crystal & symmetry & functional & unscreened Drude ħω_p [eV] & lowest bare plasma energy over all polarisations [eV] & position of the lowest plasmon resonance [eV] & total solar absorptance of an opaque surface [%] & luminous transmittance of a 10 nm thick film [%] & hyperbolic spectral bandwidth Δ(ħω) [eV] \\
\hline
Al1 Au1 Hf1 Ni1 & P$\bar{3}$m1 & r²SCAN & 3.46 & 2.31 & 14.30 & 50 & 29 & 0.00 \\